| Compound | Symmetry | System | Method | Result |
|---|---|---|---|---|
| tetragonal RbAg5S3 | P4/nbm | - | r2SCAN+rVV10 | computed electronic band gap 0.00 eV |
| tetragonal Fr2GeTe5 | I4/mcm | nonmagnetic calculation | r2SCAN+rVV10 | rigidity modulus 7.4 GPa; modulus of elasticity 19.5 GPa |